Computed values

Task: estimate the ωB97M-V/SMD//B3LYP-D4 result for the first intermediate in the aqueous cleavage of the Si-O bond of Si(OH)2F-OSiH3 (a cluster model of SiO2) by water (2 further explicit waters, in pure water, associative path; at this point: adduct).
Answer: Si–O(leaving group) Wiberg bond index 0.68, charge of the central Si in Knizia's intrinsic atomic orbital scheme 1.93 e and IAO charge on the leaving O -1.03 e

Task: estimate the HSE06 result for substitutional zinc complexed with substitutional aluminum in Si (net spin moment: 1 μB for charge 0, 0 μB for charge -1) (remark: from an extrapolated curve; such barriers missed their lab check, and real ones can be far lower).
Answer: classical electron capture barrier at charge 0 from the configuration coordinate diagram 1.50 eV

Task: estimate the PW6B95-D3(BJ)//ωB97X-D3(BJ) result for the gas-phase ligand-exchange reaction WBr5 + Al(CH3)2Cl → WBr4Cl + Al(CH3)2Br (remark: not checked against measurements; strong spin-orbit coupling is left out).
Answer: molar reaction enthalpy ΔrH at T = 298 K 3.1 kJ mol⁻¹

Q: What does r2SCAN ΔSCF give for a hydroxyl's O at interstitial H (charge +1) in amorphous In-Ga-Zn oxide (In:Ga:Zn = 2:1:1) (remark: a learned potential made the glass; without the cell's charged background, about 0.2 eV higher per unit of positive charge; some sites aren't minima in HSE06; some sites include a lasting rearrangement of the glass)?
A: The mean O 1s core-level binding-energy shift over 33 sites (relative to the O mean in the defect-free film) is 1.61 eV, the ΔBE(O 1s) relative to the O mean in the defect-free film (min of 33 sites) is 0.73 eV, the O 1s core-level binding energy shift relative to the O average in the defect-free film (maximum over 33 sites) is 2.35 eV, the mean O 1s binding-energy shift of the 7 sites coordinated by 2 In and 1 Zn, referenced to the mean for O in the defect-free film is 1.49 eV and the O 1s BE shift vs. the defect-free film's O mean (average of the 8 sites with 3 In as bonded neighbors) is 1.69 eV.

Q: What does HISS give for a near-interface V_Si-H defect at SiO2 on the polar faces of 4H-SiC (interface 1 (SiO2 on the silicon face, (0001), of 4H-SiC), 0.7 Å into the 4H-SiC) (remark: one site in one model; a broken-symmetry spin state; the same calculation in HSE06 missed its lab check)?
A: The Et − Ev (-1/-2), 4H-SiC is 2.38 eV.

Task: estimate the r2SCAN+rVV10 result for 1L Ga2S2Se (α-In2Se3 prototype, bottom→top S-Ga-S-Ga-Se) (opposite-polarity state, independently optimized lattice, zero at the polar form with the fourfold cation beneath) (remark: not checked against measurements).
Answer: energy measured from that of the polar configuration 29.45 meV per 5-atom cell

Task: estimate the HSE06 on r2SCAN geometries result for Ge:Be (Fd-3m, [Be] = 6.8×10²⁰ cm⁻³, 1.56% of Ge sites) (neutral dopants in a periodic supercell, undoped r2SCAN lattice parameters, without SOC, CBM taken at L) (remark: this method missed its lab check; the band edge that is followed isn't the host's outermost in this method).
Answer: calculated energy gap change of the dopant-free host with an equal number of holes in a homogeneous neutralizing background -0.029 eV

Task: estimate the r2SCAN result for iodine trapped by the aluminum vacancy in AlN2Ti (I41/amd, tetragonal) (I next to 6 N and 1 Ti, one Ti atom moved from its own site to a site of Al, including the vacancy's formation, I taken from HI with release of H2, removed Al referred to the pure element) (remark: not checked against measurements).
Answer: E_sol (no ZPE) 11.59 eV and solution energy E_sol including zero-point energy 11.62 eV

Task: estimate the HSE06 ΔSCF on r2SCAN geometries result for a hydroxyl's O at interstitial H (charge +1) in amorphous In-Zn-O with In:Zn = 1:2 (remark: a learned potential made the glass; without the cell's charged background, about 0.2 eV higher per unit of positive charge; some sites aren't minima in HSE06; some sites include a lasting rearrangement of the glass).
Answer: mean O 1s core-level binding-energy shift over 27 sites (relative to the O mean in the defect-free film) 1.59 eV, ΔBE(O 1s) relative to the O mean in the defect-free film (min of 27 sites) 0.76 eV, O 1s core-level binding energy shift relative to the O average in the defect-free film (maximum over 27 sites) 2.42 eV, O 1s BE shift vs. the defect-free film's O mean (average of the 3 sites with 2 In as bonded neighbors) 1.04 eV, mean O 1s binding-energy shift of the 6 sites coordinated by 2 In and 1 Zn, referenced to the mean for O in the defect-free film 1.61 eV and mean O 1s binding-energy shift of the 9 sites coordinated by 1 In and 2 Zn, referenced to the mean for O in the defect-free film 1.75 eV

Task: estimate the PW6B95-D3(BJ)//ωB97X-D3(BJ) result for the gas-phase protolysis Sn(CH3O)2Cl2 + CH3OH → Sn(CH3O)3Cl + HCl (remark: the same calculation in ωB97M-V missed its lab check on activation energies; the saddle lies below the separated products).
Answer: activation enthalpy at 298 K relative to the separated reactants on the singlet surface 43.0 kJ mol⁻¹

Task: estimate the r2SCAN+rVV10 result for antipolar orthorhombic (Pbca) Hf0.5Zr0.5O2 with La on 9.38% of the cation sites and P on 9.38% of the cation sites (stress-free, one quasi-random Hf13Zr13La3P3O64 cell).
Answer: cell volume normalised by the number of cation sites 34.74 Å³

Task: estimate the RPBE result for Ag (Fm-3m, cubic) (under [211] uniaxial tensile stress) (remark: the same calculation in r2SCAN missed its lab check; in r2SCAN an instability sets in before the peak).
Answer: tensile σ_ideal (first true-stress peak) 5.40 GPa

Task: estimate the optB88-vdW//rev-vdW-DF2 result for the reaction Co(acac)2* → Co(acac)* + acac* on Si-terminated CoSi2(111) precovered with 4.7 I per nm² (1.49 nm² cell, acac: acetylacetonate) (remark: the same calculation in rev-vdW-DF2 missed its lab check on clean surfaces' barriers; getting through the layer probably has a higher barrier; it binds differently on the clean surface).
Answer: transition-state destabilization relative to the clean surface, both energies referenced to the gas (positive = less stable) 0.32 eV

Task: estimate the r2SCAN result for phosphorus in an interstitial position in NiSi (Pnma, orthorhombic) (metastable kick-out configuration, P on an Ni site with the Ni atom pushed out, 3 Ni and 4 Si neighbours, Ni relaxed off-lattice, 0.54 Å from nearest ideal Ni site).
Answer: partial charge on phosphorus from Bader analysis -1.30 e and P Bader volume 16.7 Å³

Task: estimate the r2SCAN molecular dynamics result for a primary knock-on gallium atom in GaSb (F-43m, cubic) (E_PKA = 8.29 eV, one run, T = 0 K, 144 atoms, CN = 4 (Sb), initial velocity ≈3° off [110] and 38° off the PKA→bonded neighbor vector, impact parameter b = 0.2 Å to Ga 4.3 Å ahead).
Answer: PKA kinetic energy at t = 60.65 fs 3.23 eV, PKA kinetic energy at t = 89.26 fs 2.16 eV, PKA kinetic energy at t = 128.85 fs 0.58 eV, PKA kinetic energy at t = 196.35 fs 0.14 eV, PKA kinetic energy at t = 293.85 fs 0.19 eV and PKA kinetic energy at t = 436.35 fs 0.03 eV

Q: What does HSE06 give for near-interface N vacancy in Si3N4/GaN(1-100) (0.5 Å deep in GaN from interface 2, site coordinated by 3 Ga and 1 Si) (remark: one site in one model; one charge is only metastable; this method missed its lab check; includes rebonding)?
A: The ΔQ (-1/-3) is 7.6 amu^½ Å.